Simulation summary

We ran HSE06-D3(BJ)//r2SCAN+rVV10 on the reaction BH3(g) → BH2* + H* (dissociative adsorption) at the two atoms of one dimer (bare Ge and bare Ge) on otherwise H-covered Ge(001)-2×1 (2.56 nm² cell) (remark: not checked against measurements) and found that its binding energy before reaction (negative if bound) is -1.55 eV. When the etch step (*O)SiF3 + F2(g) → *OF + SiF4(g) (F2 breaking the last Si-O back bond; once the site has reacted with 2 HF) on α-cristobalite SiO2(101) with an F coverage of 4.9 nm⁻² (surface area of 1.63 nm² per cell) is calculated with r2SCAN+rVV10 (remark: not checked against measurements), the initial-state adsorption energy E_ads (negative values indicate binding) is -0.18 eV and the energy of reaction between the separated reactants and the separated products is -1.02 eV. We ran r2SCAN+rVV10 on the reaction SiH3CH3(g) → SiH2CH3* + H* (dissociative adsorption) at the two atoms of one dimer (bare Si and bare Si) on clean Si(001)-2×1, with one Ga atom in the nearest like top site that isn't bonded to the site (2.36 nm² cell) (remark: not checked against measurements) and found that its binding energy before reaction (negative if bound) is -0.50 eV and its product energy referenced to the separated reactants is -2.39 eV. When the etch step (*Ge)(*GeCl)(*Si)SiCl + Cl(g) → (*Ge)(*Si)SiCl2 + *GeCl• (Cl• breaking the Si-Ge dimer bond, from the Si side) on Si0.5Ge0.5(100)(2×1) with one Cl per dimer atom (surface area of 1.22 nm² per cell) is calculated with HSE06-D3(BJ)//r2SCAN+rVV10 with a ωB97M-V cluster correction (remark: not checked against measurements; one random arrangement of the alloy; without the halogen atom's spin-orbit coupling), the initial-state adsorption energy E_ads (negative values indicate binding) is -0.11 eV and the energy of reaction, separated reactants to product is -1.92 eV. We ran rev-vdW-DF2//r2SCAN+rVV10 on the etch step HF(g) → F (on 1 Al) + H (on 3 Al) (HF breaking its H-F bond) on (111)-oriented aluminum with a clean surface (surface area of 1.10 nm² per cell) (remark: not checked against measurements) and found that its initial-state adsorption energy E_ads (negative values indicate binding) is -0.15 eV and its energy of reaction, separated reactants to product is -1.21 eV. We ran HSE06-D3(BJ)//r2SCAN+rVV10 on the reaction O-Hf(NEtMe)3* + H2O → O-Hf(NEtMe)2(OH)* + HNEtMe (co-reactant's ligand exchange; following O-H* + Hf(NEtMe)4 → O-Hf(NEtMe)3* + HNEtMe; the grafted Hf is bonded to two O of the surface) on hydroxylated monoclinic HfO2(-111) with 2.3 terminal and 2.3 bridging OH/nm² (A = 1.31 nm² per surface cell) (remark: not checked against measurements) and found that its binding energy before reaction (negative if bound) is -1.23 eV, its E(separated products) − E(separated reactants) is -0.63 eV, its E_rxn at the most stable site found (separated products vs. separated reactants) is -0.84 eV, its E(adsorbed products) − E(separated reactants), before desorption is -0.68 eV and its ΔE_des of the gaseous product is 0.04 eV. We ran HSE06-D3(BJ)//r2SCAN+rVV10 with a ωB97M-V cluster correction on the reaction SiH3(g) + Cl* → SiH3Cl(g) (abstraction by a radical) at a surface Si atom on Cl-terminated Si(111) (in-plane supercell area of 1.15 nm²) (remark: not checked against measurements) and found that its initial-state adsorption energy ΔE_ads (negative if energetically favourable) is -0.16 eV, its net energy change from isolated reactants to isolated products is -0.57 eV, its energy of reaction with all products still adsorbed, relative to the isolated reactants is -0.91 eV and its energy required to desorb the gaseous product is 0.34 eV. We ran RPBE//r2SCAN+rVV10 on the reaction Ru(dmbd)(CO)3 → C9H9O3Ru* + H* (dissociative adsorption; dmbd = 2,3-dimethylbutadiene) on bare Pt(111) facet (A = 1.07 nm² per surface cell) (remark: not checked against measurements; its electronic state is in doubt) and found that its binding energy before reaction (negative if bound) is 0.08 eV and its product energy referenced to the separated reactants is 0.51 eV. We ran HSE06-D3(BJ)//r2SCAN+rVV10 on the ligand transfer F* + Zn(C2H5)2 → C2H5* + ZnF(C2H5), which hands C2H5 to a top Ga atom (originally bonded to 3 F and 2 O) on fluorinated (010)-oriented beta-phase Ga2O3, fluorine areal density 11.6×10¹⁴ cm⁻² (surface area of 1.37 nm² per cell) (remark: not checked against measurements; its electronic state is in doubt; the surface is metastable, as it has a lower form) and found that its initial-state adsorption energy E_ads (negative values indicate binding) is -0.74 eV. When the reaction SiH2(g) + H* → SiH3* (insertion in a surface bond) at a surface C atom at a step's edge on bilayer-stepped 4H-SiC(0001):H surface (A = 2.62 nm² per surface cell) is calculated with ωB97M-V//r2SCAN+rVV10 (remark: not checked against measurements; a structure isn't fully relaxed), the binding energy before reaction (negative if bound) is -0.26 eV and the product energy referenced to the separated reactants is -2.25 eV. When the reaction O-H* + TiCl4 → O-TiCl3* + HCl (first ligand exchange) on hydroxylated anatase TiO2(001), with 4.7 terminal OH per nm² (1.28 nm² cell) is calculated with r2SCAN+rVV10 (remark: not checked against measurements; a more strongly bound state lies off this path), the binding energy before reaction (negative if bound) is -0.83 eV. When the reaction CoCp(CO)2 → Co(C5H5)(CO)* + CO* (dissociative adsorption) on bare Rh(111) (0.99 nm² cell) is calculated with r2SCAN+rVV10 (remark: not checked against measurements; r2SCAN+rVV10's magnetism here may be an artefact), the binding energy before reaction (negative if bound) is -3.26 eV, the product energy referenced to the separated reactants is -3.92 eV and the reaction energy at the most stable site found, from separated reactants to product is -3.99 eV. When the reaction N-H* + ZrCp(NMe2)3 → N-Zr(C5H5)(NMe2)2* + HNMe2 (first ligand exchange) on beta-Si3N4 (0001) surface, 6.0 NH2/nm² + 6.0 NH/nm² (A = 1.50 nm² per surface cell) is calculated with ωB97M-V//r2SCAN+rVV10 (remark: not checked against measurements), the binding energy before reaction (negative if bound) is -0.96 eV, the E(separated products) − E(separated reactants) is -0.54 eV, the E_rxn at the most stable site found (separated products vs. separated reactants) is -0.66 eV and the E(adsorbed products) − E(separated reactants), before desorption is -0.28 eV. When the reaction O-HfCl3* + H2O → O-HfCl2(OH)* + HCl (co-reactant's ligand exchange; following O-H* + HfCl4 → O-HfCl3* + HCl; the grafted Hf is bonded to one O and two OH of the surface) on hydroxylated α-Al2O3(0001) surface (15.3 bridging OH nm⁻²) (A = 1.37 nm² per surface cell) is calculated with rev-vdW-DF2//r2SCAN+rVV10 (remark: not checked against measurements), the binding energy before reaction (negative if bound) is -0.73 eV, the E(separated products) − E(separated reactants) is 0.35 eV, the E(adsorbed products) − E(separated reactants), before desorption is -0.17 eV and the ΔE_des of the gaseous product is 0.53 eV. When the reaction AsH2C(CH3)3(g) → AsHC(CH3)3* + H* (dissociative adsorption; AsHC(CH3)3 goes to the Ga atom and H to the As atom) at a threefold atom at the trench's edge and the dimer atom that it bears (bare Ga and bare As) on clean GaAs(001)-β2(2×4) (A = 2.55 nm² per surface cell) is calculated with ωB97M-V//r2SCAN+rVV10 (remark: not checked against measurements), the binding energy before reaction (negative if bound) is -1.21 eV and the product energy referenced to the separated reactants is -1.00 eV.